Simulation summary

[LAK on r²SCAN geometries] amorphous InGaZnO₄, O atom (bonded to 2 In and 1 Zn; 3.71 Å from the defect) at an O vacancy holding one H (charge +1; as H on metal; the missing O was bonded to 2 In and 1 Zn; nearest metals In at 2.0 Å, In at 2.2 Å, Zn at 2.6 Å, Ga at 3.4 Å and Ga at 3.6 Å) (remark: such values missed their lab check; a learned potential made the glass; includes a lasting rearrangement of the glass): electric quadrupole coupling constant C_Q of the O-17 nucleus = 4.59 MHz